| formula | symmetry | system | functional | result |
|---|---|---|---|---|
| Rb3TaPo2S2 | Fmm2, #42 | - | r2SCAN shifted to the HSE06 gap+SOC | long-wavelength index of refraction 2.21; electronic dielectric constant 4.88; refractive index at 589 nm 2.59; long-wavelength refractive-index anisotropy 0.222; birefringence at 589 nm 0.651; energy at which direct absorption first reaches 1 per micrometre 1.91 eV |
| Li3Sc3HfS8 | R-3m | - | r2SCAN meta-GGA | atomisation energy per atom including spin-orbit effects 5.06 eV per atom |
| Rh4IrZn | Pmmm, #47 | Mössbauer hyperfine parameters of 193Ir | r2SCAN meta-GGA | Ir isomer shift δ (vs. Ir metal) 0.62 mm/s |
| ScHfAl | I4mm, #107 | - | r2SCAN meta-GGA | abs(CQ) for Hf 716 MHz; frequency of the uppermost Hf NQR line 154 MHz; electric field gradient Vzz at Al -1.81 ×10²¹ V/m²; aluminum electric field gradient (EFG) asymmetry parameter 0.00; abs(CQ) for Al 6.42 MHz; frequency of the uppermost Al NQR line 1.93 MHz |